Calculations on alpha-TiPt with DFT (PBE) yield a density of states within about 0.2 eV of the Fermi energy of 0.977 states/eV per atom and a mean Fermi velocity ⟨vF⟩ of 3.440 10⁵ m/s. Calculations on the (11-20) surface of YGa2 (space group P6/mmm) (10.6 Å film) with DFT (PBEsol) yield a WF of 4.4 eV.